| Formula | Symmetry | Theory | Hole effective mass mh* in the (001) plane [mₑ] | m*h,∥c [mₑ] |
|---|---|---|---|---|
| Ba3Mn2PtO9 | R-3m | r²SCAN+U | 5.4 | 2.7 |
| SrCoCmO4 | I4mm | r²SCAN+U | 3.1 | 3.7 |